First-principles data

Ta2O5 in Cmmm, (110) surface, 11.0 Å film by DFT-r2SCAN -> ionization potential 6.8 eV
ordered Hf0.5Zr0.5O2(100) in Pmmn, #59, film 3.6 angstroms in thickness by DFT-PBE -> ionization potential 6.2 eV
InScZnO4 in R3m, (11-20) surface, 5.1 Å film by DFT-PBEsol -> ionization potential 5.4 eV
HfNBr (hafnium nitride bromide) in Pmmn, #59, 2D sheet, 1-layer by r2SCAN+rVV10 -> ionization potential 6.4 eV
Cd3SSe2(010) in Imm2, #44, film 19.1 angstroms in thickness by WC -> ionization potential 5.7 eV
Hf2S2Se4Zr in Cm, #8, 2D sheet, 1-layer by DFT-HSE06 -> ionization potential 6.3 eV
ZrGeO4 in C2/m, (100) surface, 5.6 Å film by HSE06@PBE -> ionization potential 7.9 eV
HInO2(100) in Pmn21, #31, film 6.6 angstroms in thickness by HSE06@PBE -> ionization potential 8.0 eV
H6MgSr2(10-10) in P-3m1, #164, film 18.7 angstroms in thickness by PBE+D3(BJ) -> ionization potential 2.9 eV
AsBInN(11-20) in R3m, #160, film 3.5 angstroms in thickness by DFT-PBEsol -> ionization potential 5.2 eV
CCaFKO3, (11-20) surface slab, ~8 Å thick, outermost O replaced by Se by r2SCAN+rVV10 -> ionization potential 5.3 eV
α-platinic oxide in P63mc, #186, 2D sheet, 1-layer by PBE+D3(BJ) -> ionization potential 7.0 eV
LiInSe2 in Pna21, (010) surface, 4.3 Å film by DFT-PBE -> ionization potential 6.2 eV
SnPtS4 in C2/m, sheet, 1 layer by DFT (LDA) -> ionization potential 6.2 eV
ordered Mg0.5Zn0.5O(010) in C2/m, #12, film 4.5 angstroms in thickness by DFT-PBEsol -> ionization potential 4.5 eV
YPb2VO6 in Amm2, (010) surface, 12.4 Å film by vdW-DF -> ionization potential 6.1 eV
sellaite (magnesium difluoride), (001) face, film 4.6 angstroms in thickness by rVV10 -> ionization potential 7.7 eV
BiS3Sb in R3m, #160, 2D sheet, 1-layer by DFT (LDA) -> ionization potential 6.3 eV
stishovite (silicon(IV) oxide), (100) face, film 12.7 angstroms in thickness by HSE06@PBE -> ionization potential 10.0 eV [lab value: SiO2 (amorphous): ionisation energy 9.4 eV]
Mg2ZnO3 in P-3m1, (10-10) surface, 5.2 Å film by DFT-PBEsol -> ionization potential 5.6 eV
GeSSe in P3m1, sheet, 3 layers by DFT-HSE06 (remark: doubtful: the step to a band edge, which was taken from another method's bands, may not hold here) -> ionization potential 6.4 eV
Al3P2As in P3m1, (11-20) surface, 5.9 Å film by DFT-HSE06 -> ionization potential 6.0 eV
ordered MoS1.5Se0.5 in Cm, #8, 2D sheet, 2 ML by HSE06@PBE (remark: doubtful) -> ionization potential 5.9 eV
zincblende indium mononitride(110), film 8.9 angstroms in thickness by DFT-PBE -> ionization potential 5.2 eV
Cd2SSe in P63mc, (10-10) surface, 7.3 Å film by DFT-PBEsol -> ionization potential 5.7 eV
ordered Mg0.25Cd0.75S0.5Se0.5(010) in Cm, #8, film 10.5 angstroms in thickness by PBEsol+D3 -> ionization potential 6.0 eV
MgO6Zn5(10-10) in P31m, #157, film 9.7 angstroms in thickness by PBEsol+D3 -> ionization potential 6.1 eV
chalcopyrite BCuS2(110), film 7.1 angstroms in thickness by DFT-PBE -> ionization potential 5.3 eV
laurionite-type BrHOPb(100), film 10.9 angstroms in thickness by LAK -> ionization potential 6.9 eV
GeSe (germanium(II) selenide), 2D sheet by DFT (LDA) -> ionization potential 4.6 eV
HfSSe in P3m1, #156, 2D sheet, 1-layer by PBE+D3(BJ) -> ionization potential 5.7 eV
PbSe, (001) film, about 9 Å thick by DFT-HSE06 -> ionization potential 4.9 eV